Computed values

| Crystal | Case | Method | Remark | Result |
|---|---|---|---|---|
| gaseous [MgF2]2 | name: magnesium difluoride dimer | binary-encounter-Bethe (BEB) theory on G0W0 levels//ωB97X-D3(BJ) | not checked against measurements | electron-impact ionization rate coefficient (Maxwellian electrons, kT = 2 eV) 4.2e-17 m³/s; electron-impact ionization rate coefficient (Maxwellian electrons, kT = 3 eV) 6e-16 m³/s; electron-impact ionization rate coefficient (Maxwellian electrons, kT = 5 eV) 6e-15 m³/s; electron-impact ionization rate coefficient (Maxwellian electrons, kT = 10 eV) 4.2e-14 m³/s |
| gaseous Mg(NMe2) | name: (dimethylamido)magnesium | binary-encounter-Bethe (BEB) theory on G0W0 levels//ωB97X-D3(BJ) | not checked against measurements | electron-impact ionization rate coefficient (Maxwellian electrons, kT = 2 eV) 1.3e-15 m³/s; electron-impact ionization rate coefficient (Maxwellian electrons, kT = 3 eV) 6.7e-15 m³/s; electron-impact ionization rate coefficient (Maxwellian electrons, kT = 5 eV) 2.9e-14 m³/s; electron-impact ionization rate coefficient (Maxwellian electrons, kT = 10 eV) 1.1e-13 m³/s |
| gaseous Ge(CH2tBu)Cl3 | name: trichloro(neopentyl)germane | binary-encounter-Bethe (BEB) theory on G0W0 levels//ωB97X-D3(BJ) | not checked against measurements | electron-impact ionization rate coefficient (Maxwellian electrons, kT = 2 eV) 4.1e-16 m³/s; electron-impact ionization rate coefficient (Maxwellian electrons, kT = 3 eV) 4.3e-15 m³/s; electron-impact ionization rate coefficient (Maxwellian electrons, kT = 5 eV) 3.3e-14 m³/s; electron-impact ionization rate coefficient (Maxwellian electrons, kT = 10 eV) 1.8e-13 m³/s |
| gaseous ReO3H | name: hydridotrioxorhenium | binary-encounter-Bethe (BEB) theory on Hartree-Fock orbitals with an ωB97M-V threshold | not checked against measurements | electron-impact ionization rate coefficient (Maxwellian electrons, kT = 2 eV) 5.7e-17 m³/s; electron-impact ionization rate coefficient (Maxwellian electrons, kT = 3 eV) 7e-16 m³/s; electron-impact ionization rate coefficient (Maxwellian electrons, kT = 5 eV) 6.3e-15 m³/s; electron-impact ionization rate coefficient (Maxwellian electrons, kT = 10 eV) 4.2e-14 m³/s |
| gaseous CH2BrI | name: bromoiodomethane | binary-encounter-Bethe (BEB) theory on G0W0 levels//ωB97X-D3(BJ) | not checked against measurements | electron-impact ionization rate coefficient (Maxwellian electrons, kT = 2 eV) 5.4e-16 m³/s; electron-impact ionization rate coefficient (Maxwellian electrons, kT = 3 eV) 4e-15 m³/s; electron-impact ionization rate coefficient (Maxwellian electrons, kT = 5 eV) 2.3e-14 m³/s; electron-impact ionization rate coefficient (Maxwellian electrons, kT = 10 eV) 1.1e-13 m³/s |
| gaseous W(C2H4)(CO)4 | name: tetracarbonyl(ethylene)tungsten | binary-encounter-Bethe (BEB) theory on G0W0 levels//ωB97X-D3(BJ) | not checked against measurements | electron-impact ionization rate coefficient (Maxwellian electrons, kT = 2 eV) 1.2e-15 m³/s; electron-impact ionization rate coefficient (Maxwellian electrons, kT = 3 eV) 6.7e-15 m³/s; electron-impact ionization rate coefficient (Maxwellian electrons, kT = 5 eV) 3.5e-14 m³/s; electron-impact ionization rate coefficient (Maxwellian electrons, kT = 10 eV) 1.7e-13 m³/s |
| gaseous Co(tBu-dad) | name: (1,4-di-tert-butyl-1,4-diazabutadiene)cobalt | binary-encounter-Bethe (BEB) theory on G0W0 levels//ωB97X-D3(BJ) | not checked against measurements; a ground state's spin is unsure | electron-impact ionization rate coefficient (Maxwellian electrons, kT = 2 eV) 2.5e-15 m³/s; electron-impact ionization rate coefficient (Maxwellian electrons, kT = 3 eV) 1.3e-14 m³/s; electron-impact ionization rate coefficient (Maxwellian electrons, kT = 5 eV) 6.3e-14 m³/s; electron-impact ionization rate coefficient (Maxwellian electrons, kT = 10 eV) 2.9e-13 m³/s |
| gaseous BMe3(thf) | name: trimethyl(tetrahydrofuran)boron | binary-encounter-Bethe (BEB) theory on Hartree-Fock orbitals with an ωB97M-V threshold | not checked against measurements | electron-impact ionization rate coefficient (Maxwellian electrons, kT = 2 eV) 3.6e-16 m³/s; electron-impact ionization rate coefficient (Maxwellian electrons, kT = 3 eV) 3.3e-15 m³/s; electron-impact ionization rate coefficient (Maxwellian electrons, kT = 5 eV) 2.4e-14 m³/s; electron-impact ionization rate coefficient (Maxwellian electrons, kT = 10 eV) 1.4e-13 m³/s |
| gaseous V(NH2)3 | name: triamidovanadium | binary-encounter-Bethe (BEB) theory on Hartree-Fock orbitals with an ωB97M-V threshold | not checked against measurements | electron-impact ionization rate coefficient (Maxwellian electrons, kT = 2 eV) 4.2e-16 m³/s |
| gaseous LaMe3 | name: trimethyllanthanum | binary-encounter-Bethe (BEB) theory on G0W0 levels//ωB97X-D3(BJ) | not checked against measurements | electron-impact ionization rate coefficient (Maxwellian electrons, kT = 2 eV) 1.3e-15 m³/s; electron-impact ionization rate coefficient (Maxwellian electrons, kT = 3 eV) 7.6e-15 m³/s; electron-impact ionization rate coefficient (Maxwellian electrons, kT = 5 eV) 3.7e-14 m³/s; electron-impact ionization rate coefficient (Maxwellian electrons, kT = 10 eV) 1.6e-13 m³/s |
| gaseous In(dmp) | name: (3-dimethylaminopropyl)indium | binary-encounter-Bethe (BEB) theory on G0W0 levels//ωB97X-D3(BJ) | not checked against measurements | electron-impact ionization rate coefficient (Maxwellian electrons, kT = 2 eV) 1.8e-15 m³/s; electron-impact ionization rate coefficient (Maxwellian electrons, kT = 3 eV) 9e-15 m³/s; electron-impact ionization rate coefficient (Maxwellian electrons, kT = 5 eV) 4.1e-14 m³/s; electron-impact ionization rate coefficient (Maxwellian electrons, kT = 10 eV) 1.8e-13 m³/s |
| gaseous Ge(NMe2)4 | name: tetrakis(dimethylamino)germane | binary-encounter-Bethe (BEB) theory on G0W0 levels//ωB97X-D3(BJ) | not checked against measurements | electron-impact ionization rate coefficient (Maxwellian electrons, kT = 2 eV) 1.4e-15 m³/s; electron-impact ionization rate coefficient (Maxwellian electrons, kT = 3 eV) 9.4e-15 m³/s; electron-impact ionization rate coefficient (Maxwellian electrons, kT = 5 eV) 5.5e-14 m³/s; electron-impact ionization rate coefficient (Maxwellian electrons, kT = 10 eV) 2.7e-13 m³/s |